{"formula": "bixbyite yttrium sesquioxide", "case": "Zr replacing Y adjacent to Ca replacing Y, lowest-energy configuration for each charge state", "xc": "HSE06 hybrid DFT", "remark": "not checked against measurements", "lowest principal value of the elastic dipole (positive if it expands the crystal) (charge 0) [eV]": -6.2, "middle principal value of the elastic dipole (positive if it expands the crystal) (charge 0) [eV]": -4.8, "highest principal value of the elastic dipole (positive if it expands the crystal) (charge 0) [eV]": -3.3}
{"formula": "wurtzite gallium mononitride", "sg": "P6_3mc, hexagonal", "case": "interstitial N adjacent to Fe replacing Ga, lowest-energy configuration for each charge state", "xc": "HSE06 hybrid DFT", "remark": "not checked against measurements", "lowest principal value of the elastic dipole (positive if it expands the crystal) (charge +1, Fermi level at the valence band top) [eV]": 9.8, "middle principal value of the elastic dipole (positive if it expands the crystal) (charge +1, Fermi level at the valence band top) [eV]": 13.4, "highest principal value of the elastic dipole (positive if it expands the crystal) (charge +1, Fermi level at the valence band top) [eV]": 22.0}
{"formula": "monoclinic hafnium(IV) oxide", "case": "W replacing Hf adjacent to C replacing O, lowest-energy configuration for each charge state", "xc": "HSE06 hybrid DFT", "remark": "the supercell may bias an open shell's anisotropy; not checked against measurements", "lowest principal value of the elastic dipole (positive if it expands the crystal) (charge -2, Fermi level at the valence band top) [eV]": 0.9, "middle principal value of the elastic dipole (positive if it expands the crystal) (charge -2, Fermi level at the valence band top) [eV]": 1.9, "highest principal value of the elastic dipole (positive if it expands the crystal) (charge -2, Fermi level at the valence band top) [eV]": 11.7}
{"formula": "wurtzite aluminium nitride", "case": "Li replacing Al adjacent to Hf replacing Al, lowest-energy configuration for each charge state", "xc": "HSE06 hybrid DFT", "remark": "not checked against measurements", "lowest principal value of the elastic dipole (positive if it expands the crystal) (charge 0) [eV]": 7.1, "middle principal value of the elastic dipole (positive if it expands the crystal) (charge 0) [eV]": 17.0, "highest principal value of the elastic dipole (positive if it expands the crystal) (charge 0) [eV]": 18.7}
{"formula": "4H-carborundum", "sg": "P6_3mc, hexagonal", "case": "Ti replacing Si adjacent to Be replacing Si, lowest-energy configuration for each charge state", "xc": "HSE06 hybrid DFT", "remark": "the spin is unsure; not checked against measurements", "lowest principal value of the elastic dipole (positive if it expands the crystal) (charge 0) [eV]": 1.6, "middle principal value of the elastic dipole (positive if it expands the crystal) (charge 0) [eV]": 6.2, "highest principal value of the elastic dipole (positive if it expands the crystal) (charge 0) [eV]": 10.0}
{"formula": "rock salt magnesium monoxide", "case": "Mg vacancy defect adjacent to Al replacing Mg, lowest-energy configuration for each charge state", "xc": "HSE06 hybrid DFT", "remark": "the supercell may bias an open shell's anisotropy; not checked against measurements", "lowest principal value of the elastic dipole (positive if it expands the crystal) (charge 0) [eV]": -3.9, "middle principal value of the elastic dipole (positive if it expands the crystal) (charge 0) [eV]": -3.2, "highest principal value of the elastic dipole (positive if it expands the crystal) (charge 0) [eV]": -1.3}
{"formula": "corundum (aluminum(III) oxide)", "case": "Pt replacing Al, lowest-energy configuration for each charge state", "xc": "HSE06 hybrid DFT", "remark": "the supercell may bias an open shell's anisotropy; not checked against measurements", "lowest principal value of the elastic dipole (positive if it expands the crystal) (charge 0) [eV]": 11.2, "middle principal value of the elastic dipole (positive if it expands the crystal) (charge 0) [eV]": 12.4, "highest principal value of the elastic dipole (positive if it expands the crystal) (charge 0) [eV]": 19.9}
{"formula": "alpha-germanium", "case": "S at a substitutional site adjacent to S at a substitutional site, lowest-energy configuration for each charge state", "xc": "DD-r2SCAN", "lowest principal value of the elastic dipole (positive if it expands the crystal) (charge +2, Fermi level at the valence band top) [eV]": -3.4, "middle principal value of the elastic dipole (positive if it expands the crystal) (charge +2, Fermi level at the valence band top) [eV]": -3.4, "highest principal value of the elastic dipole (positive if it expands the crystal) (charge +2, Fermi level at the valence band top) [eV]": 14.6}
{"formula": "diamond cubic elemental silicon", "sg": "Fd-3m, cubic", "case": "N in an interstitial position adjacent to S at a substitutional site, lowest-energy configuration for each charge state", "xc": "HSE06 hybrid DFT", "lowest principal value of the elastic dipole (positive if it expands the crystal) (charge 0) [eV]": -0.5, "middle principal value of the elastic dipole (positive if it expands the crystal) (charge 0) [eV]": 2.3, "highest principal value of the elastic dipole (positive if it expands the crystal) (charge 0) [eV]": 15.6}
{"formula": "quartz (silicon(IV) oxide)", "sg": "P3_221, trigonal", "case": "F replacing O adjacent to Al replacing Si, lowest-energy configuration for each charge state", "xc": "HSE06 hybrid DFT", "remark": "the supercell may bias an open shell's anisotropy; not checked against measurements", "lowest principal value of the elastic dipole (positive if it expands the crystal) (charge +1, Fermi level at the valence band top) [eV]": -1.2, "middle principal value of the elastic dipole (positive if it expands the crystal) (charge +1, Fermi level at the valence band top) [eV]": 1.7, "highest principal value of the elastic dipole (positive if it expands the crystal) (charge +1, Fermi level at the valence band top) [eV]": 5.4}
{"formula": "rutile germanium(IV) oxide", "sg": "P4_2/mnm, tetragonal", "case": "Ge vacancy defect adjacent to Sn replacing Ge, minimum-energy geometry along the jump path", "xc": "r2SCAN meta-GGA", "remark": "a rival form or path lies close; not checked against measurements", "lowest principal value of the elastic dipole (positive if it expands the crystal) (charge -4, Fermi level at the valence band top) [eV]": 20.9, "middle principal value of the elastic dipole (positive if it expands the crystal) (charge -4, Fermi level at the valence band top) [eV]": 26.2, "highest principal value of the elastic dipole (positive if it expands the crystal) (charge -4, Fermi level at the valence band top) [eV]": 33.0}
{"formula": "monoclinic zirconium(IV) oxide", "sg": "P2_1/c, monoclinic", "case": "Sr replacing Zr adjacent to C replacing O, lowest-energy configuration for each charge state", "xc": "HSE06 hybrid DFT", "remark": "not checked against measurements", "lowest principal value of the elastic dipole (positive if it expands the crystal) (charge 0) [eV]": 11.7, "middle principal value of the elastic dipole (positive if it expands the crystal) (charge 0) [eV]": 18.4, "highest principal value of the elastic dipole (positive if it expands the crystal) (charge 0) [eV]": 21.3}